Computed values

Formula, Symmetry, Functional, Result
Cs3CuO3, R3, PBE, maximum local moment m_max 0.70 μ_B; saturation magnetization 0.11 T; energy change from FM to the most stable non-FM ordering 0.0 meV per magnetic atom
Cs9Cr2P4H5, C2/m, r2SCAN+rVV10, maximum local moment m_max 1.93 μ_B; saturation magnetization 0.00 T
RbEuO2, R-3m, PBE, maximum local moment m_max 6.04 μ_B; saturation magnetization 0.95 T; magnitude of the spin polarization at the Fermi level 100 %; energy change from FM to the most stable non-FM ordering 1 meV per magnetic atom
Fe2Ga2TiN5, P1, r²SCAN, maximum local moment m_max 3.36 μ_B; saturation magnetization 0.00 T; energy change from FM to the most stable non-FM ordering -181 meV per magnetic atom